{"formula": "LaIrO4", "sg": "P21/c, No. 14", "case": "Rh-for-Ir substitution (Rh_Ir), 1/4 substitution", "xc": "DFT-PBEsol", "remark": "doubtful", "substitution energy E_sub [eV]": 0.17}
{"formula": "C15 HfCo2", "case": "Fe-for-Co substitution (Fe_Co), 1/16 substitution", "xc": "DFT-r2SCAN", "substitution energy E_sub [eV]": 0.12}
{"formula": "GeSi2C2Sn", "sg": "P63mc, No. 186", "case": "As-for-Sn substitution (As_Sn), 1/8 substitution", "xc": "N12", "remark": "doubtful: it includes the strain energy of another functional's geometry", "substitution energy E_sub [eV]": 1.19}
{"formula": "TaNi", "sg": "P4/nmm, No. 129", "case": "Mo-for-Ta substitution (Mo_Ta), 1/16 substitution", "xc": "MACE-MPA-0 (machine-learned potential)", "substitution energy E_sub [eV]": 0.64}
{"formula": "Hf2Nb3C5", "sg": "C2/m, No. 12", "case": "Ta-for-Nb substitution (Ta_Nb) (site 1 of 2), 1/9 substitution", "xc": "SevenNet-l3i5 (machine-learned potential)", "substitution energy E_sub [eV]": -0.33}
{"formula": "CuGePSe", "sg": "R3m, No. 160", "case": "As-for-Se substitution (As_Se), 1/13 substitution", "xc": "DFT (LDA)", "remark": "doubtful: it includes the strain energy of another functional's geometry", "substitution energy E_sub [eV]": 0.91}
{"formula": "Ta2RhC", "sg": "R-3m, No. 166", "case": "Nb-for-Ta substitution (Nb_Ta), 1/14 substitution", "xc": "mBEEF", "remark": "doubtful: it includes the strain energy of another functional's geometry", "substitution energy E_sub [eV]": 0.07}
{"formula": "Zr6SiSb2", "sg": "P31m, No. 157", "case": "Ta-for-Zr substitution (Ta_Zr) (12-fold site), 1/18 substitution", "xc": "DFT (LDA)", "remark": "doubtful: it includes the strain energy of another functional's geometry", "substitution energy E_sub [eV]": 0.88}
{"formula": "ordered Sn0.0625Ge0.375Si0.5625", "sg": "Pm, No. 6", "case": "Ga-for-Si substitution (Ga_Si) (site 1 of 9), 1/18 substitution", "xc": "DFT-r2SCAN", "substitution energy E_sub [eV]": 0.14}
{"formula": "Tl4ZrS4", "sg": "C2/m, No. 12", "case": "Ca-for-Tl substitution (Ca_Tl) (4-fold site), 1/12 substitution", "xc": "DFT (LDA)", "remark": "doubtful: it includes the strain energy of another functional's geometry", "substitution energy E_sub [eV]": -2.11}
{"formula": "Ag2HgSnSe4", "sg": "Pmn21", "case": "Sb substituting for Ag, 1 in 8", "xc": "r²SCAN+D3(BJ)", "remark": "doubtful", "substitution energy E_sub [eV]": 1.10}
{"formula": "Sr3Zn3Ga", "sg": "P-1", "case": "Cu substituting for Zn (next to 2 Zn), 1 in 12", "xc": "DFT-HSE06", "remark": "doubtful: it includes the strain energy of another functional's geometry", "substitution energy E_sub [eV]": 0.26}
{"formula": "TiPd2", "sg": "I4/mmm, No. 139", "case": "Na-for-Ti substitution (Na_Ti), 1/9 substitution", "xc": "optB88-vdW", "remark": "doubtful: it includes the strain energy of another functional's geometry", "substitution energy E_sub [eV]": 2.50}
{"formula": "ordered Sr0.8Ca0.2O", "sg": "I4/m, No. 87", "case": "Cu-for-Ca substitution (Cu_Ca), 1/4 substitution", "xc": "TM", "remark": "doubtful: it includes the strain energy of another functional's geometry", "substitution energy E_sub [eV]": 6.08}
{"formula": "V2AlC MAX phase", "sg": "P63/mmc", "case": "Cu substituting for V, 1 in 16", "xc": "DFT-r2SCAN", "substitution energy E_sub [eV]": 2.57}
{"formula": "MgSnIn4S8", "sg": "R3m", "case": "Hg substituting for In (6-fold site), 1 in 8", "xc": "PET-MAD-S 1.6 (machine-learned potential)", "substitution energy E_sub [eV]": 1.27}
{"formula": "BaMgLa2O5", "sg": "Immm, No. 71", "case": "Cs-for-Ba substitution (Cs_Ba), 1/5 substitution", "xc": "DFT (LDA)", "remark": "doubtful: it includes the strain energy of another functional's geometry", "substitution energy E_sub [eV]": 3.84}
{"formula": "wurtzite-stannite Cu2CdGeS4", "sg": "Pmn21", "case": "As substituting for S (site 2 of 3), 1 in 16", "xc": "DFT-PBEsol", "substitution energy E_sub [eV]": 1.50}
{"formula": "Hf2PdSi2", "sg": "P4/mbm", "case": "Ti substituting for Hf, 1 in 12", "xc": "PET-OMAD-S (machine-learned potential)", "substitution energy E_sub [eV]": 0.18}
{"formula": "Pt3In4", "sg": "R-3m", "case": "Ga substituting for In (7-fold site), 1 in 16", "xc": "DFT-PBEsol", "substitution energy E_sub [eV]": -0.24}
{"formula": "Sr4IrO6", "sg": "R-3c, No. 167", "case": "Te-for-Ir substitution (Te_Ir), 1/4 substitution", "xc": "DFT-PBEsol", "substitution energy E_sub [eV]": -0.80}
{"formula": "TiNbGe", "sg": "I4/mmm, No. 139", "case": "Sn-for-Nb substitution (Sn_Nb), 1/10 substitution", "xc": "DFT-r2SCAN", "substitution energy E_sub [eV]": 1.74}
{"formula": "HfNb3WC5", "sg": "R3m, No. 160", "case": "Ti-for-Hf substitution (Ti_Hf), 1/4 substitution", "xc": "PET-MAD-S 1.6 (machine-learned potential)", "remark": "doubtful: the cells may differ in a second way, such as a distortion that only some of them made, so their differences needn't come from the stated change", "substitution energy E_sub [eV]": 0.12}
{"formula": "MgCd5S6", "sg": "R3", "case": "Cu substituting for Cd (site 3 of 3), 1 in 20", "xc": "DFT-PBEsol", "substitution energy E_sub [eV]": 1.72}
{"formula": "Cu2InGaS4", "sg": "I-42m, No. 121", "case": "Pb-for-Cu substitution (Pb_Cu), 1/8 substitution", "xc": "mBEEF", "remark": "doubtful: it includes the strain energy of another functional's geometry", "substitution energy E_sub [eV]": 2.12}
{"formula": "TaS2H", "sg": "R3m, No. 160", "case": "I-for-S substitution (I_S) (site 1 of 2), 1/14 substitution", "xc": "HSE06+D3(BJ)", "remark": "doubtful: it includes the strain energy of another functional's geometry", "substitution energy E_sub [eV]": 2.38}
{"formula": "Zr3O", "sg": "P6322, No. 182", "case": "F-for-O substitution (F_O), 1/6 substitution", "xc": "vdW-DF2", "substitution energy E_sub [eV]": 1.84}
{"formula": "AgCuSn", "sg": "F-43m", "case": "In substituting for Ag, 1 in 8", "xc": "r²SCAN+rVV10", "substitution energy E_sub [eV]": -0.51}
{"formula": "RbAu3Si", "sg": "R3", "case": "As substituting for Si, 1 in 7", "xc": "SevenNet-l3i5 (machine-learned potential)", "substitution energy E_sub [eV]": -0.01}
{"formula": "1T-PtSe2", "sg": "P-3m1", "case": "Sc substituting for Pt, 1 in 9", "xc": "rVV10", "substitution energy E_sub [eV]": -2.23}
{"formula": "Ag2In2SiS6", "sg": "Cc", "case": "Ga substituting for Si, 1 in 4", "xc": "DFT (LDA)", "remark": "doubtful: it includes the strain energy of another functional's geometry", "substitution energy E_sub [eV]": 1.21}
{"formula": "TiNi2Cu", "sg": "Pmmn, No. 59", "case": "Zr-for-Ti substitution (Zr_Ti), 1/8 substitution", "xc": "DFT-HSE06", "substitution energy E_sub [eV]": 0.02}